PuSI (space group Pmmn, #59)
functional: r2SCAN+rVV10
cell volume per atom: 35.8 Å3/atom